Crystal	Symmetry	Case	Theory	Remark	Result	experiment
TiSnTe4	P3m1	vanadium atom occupying a Ti lattice site, 1/4 substitution	DFT-LDA	-	density of states N(E) averaged over approximately E_F ± 0.4 eV 0.656 states/eV per atom; spin polarization near E_F 17.34 %; cell spin magnetic moment 1.77 μB; largest local spin magnetic moment μ_spin 1.501 μB	-
PdNi5	C2/m	-	DFT (PBE)	-	unit-cell parameter a 13.14 Å; b lattice parameter 2.580 Å; unit-cell edge length c 4.396 Å; ρ_calc 9.428 g cm⁻³; nearest-neighbor distance averaged over all atoms 2.486 Å; β (conventional cell) 109.1 degrees	-
Sr4Se3S	Pm-3m	-	DFT-LDA	-	isotropic aggregate V_P 4.566 km/s; speed of sound (shear waves, polycrystal) 2.671 km/s; Debye temperature from elastic wave velocities 290.0 K	-
1T-hafnium disulfide	P-3m1	neutral Hf self-interstitial, supercell size: 27 atoms, chemical potential limit: Hf-rich	SevenNet-l3i5+D3(BJ) (machine-learned potential)	-	formation enthalpy -1.96 eV	-
GaP (gallium phosphide)	-	(110) surface plane, thickness t = 7.7 Å	DFT (PBE)	-	surface formation energy 0.73 J/m²	surface energy 1.9 J/m² (zinc-blende, (110) face)
CdHg4Te5	R3m	(11-20) surface plane, thickness t = 4.6 Å	DFT (PBEsol)	-	EA 3.68 eV	-
NaNCO	R3m	neutral N-site vacancy, periodic cell with 32 atoms	PBEsol+D3(BJ)	-	cell spin magnetic moment 1 μB; largest local spin magnetic moment μ_spin 0.633 μB	-
HfNi2Si2	I4/mmm	(100) surface plane, thickness t = 7.4 Å	PET-OMAD-S (machine-learned potential)	-	surface formation energy 2.26 J/m²	-
SnSi	F-43m	B substituting for Sn, 1 in 16	DFT-LDA	doubtful: it includes the strain energy of another functional's geometry	energy of substitution 0.60 eV	-
Ba4Ti2PtO10	Cmce	-	HSEsol	-	calculated largest gap near E_F 3.612 eV; calculated highest occupied to lowest unoccupied eigenvalue gap 3.612 eV	-
MnP-type vanadium monosulfide	-	(100) surface plane, thickness t = 11.7 Å	DFT (PBEsol)	-	calculated band gap E_g 0.00 eV	-
CuAu-ordered Ga2AsP	-	-	r2SCAN meta-GGA	-	calculated band gap E_g 1.53 eV	GaP0.5As0.5 (alloy, F-43m): band gap 2.05 eV
Al4P3As	I-42m	neutral O interstitial, -0.5% biaxial (001) strain, 40-atom supercell, elemental reference states	r²SCAN+rVV10	doubtful: it includes the strain energy of another functional's geometry	formation enthalpy -2.08 eV	-
NiFe	R-3m	(10-10) surface, 5.7 Å film	DFT-LDA	-	magnetic moment 1.70 μ_B/atom	-
Sr8GaHg7	Cmmm	middle pair	DFT (PBE)	-	density of states N(E) averaged over approximately E_F ± 0.4 eV 0.680 states/eV per atom; pair binding energy (negative = bound) -0.014 eV	-
beta-Sn-type indium antimonide	-	(100) surface plane, thickness t = 8.7 Å	DFT-LDA	-	density of states N(E) averaged over approximately E_F ± 0.2 eV 0.394 states/eV per atom	-